{"compound": "Ag₂Al₃Cu₇", "space_group": "Imm2, #44", "method": "DFT (PBEsol)", "V/N [Å^3/atom]": 12.9}
{"compound": "(110) AlCoIrMn surface", "space_group": "F4̄3m, #216", "system": "10.3 Å film", "method": "MGGAC", "workfunction [eV]": 4.83}
{"compound": "Ag₂Pt₃", "space_group": "R3̄m, #166", "system": "point defect V_Pt⁰ (next to 6 Ag and 6 Pt), 35-atom cell, Pt-rich", "method": "r2SCAN meta-GGA", "energy of formation [eV]": 1.63}
{"compound": "Co₃Ga", "system": "slab model of the (100) surface, about 7 Å thick, with Sn for the outermost Ga", "method": "DFT (PBEsol)", "average nearest-neighbor distance [Å]": 2.411, "z_max − z_min of the atomic positions [Å]": 6.220, "distance from a substituted site to the nearest host atom in the film [Å]": 2.638}